Calculated properties

- solid Zn4(C5H9O)4(Et)4 (C5H9O has SMILES [O-]CC1CCC1), I41/a molecular crystal with 2 formula units in the primitive unit cell: rev-vdW-DF2 average Zn-C bond distance 1.964 angstrom, average Zn-O bond distance 2.095 angstrom, min. intermol. H-H dist. 2.21 angstrom, nearest C–H distance between neighboring molecules 2.91 angstrom, min. intermol. C-C dist. 3.75 angstrom, nearest Zn–C distance between neighboring molecules 4.29 angstrom